First-principles data

We ran DFT (LDA) on layered hexagonal AlN doped with 8.33 cat% Sc, held flat (clamped to the wurtzite phase's (0001) plane at -3% biaxial strain, one quasi-random Al44Sc4N48 cell) (remark: not checked against measurements) and found that its a is 3.032 Å and its unit-cell parameter c is 4.522 Å.

When layered hexagonal (held flat) AlN with Yb on 8.33% of the cation sites (stress-free, one quasi-random Al44Yb4N48 cell) is calculated with DFT-PBEsol (remark: not checked against measurements), the a is 3.354 Å and the unit-cell parameter c is 4.221 Å.